r2SCAN meta-GGA run on amorphous Ga2O3, O atom (bonded to 3 Ga; 3.93 Å from the defect) at interstitial H (charge +1; as a hydroxyl; nearest metals Ga at 2.4 Å, Ga at 2.4 Å, Ga at 2.6 Å, Ga at 2.7 Å and Ga at 3.4 Å) (remark: such values missed their lab check; a learned potential made the glass) finished: ¹⁷O quadrupole coupling constant (C_Q) = 5.88 MHz, electric field gradient asymmetry parameter = 0.31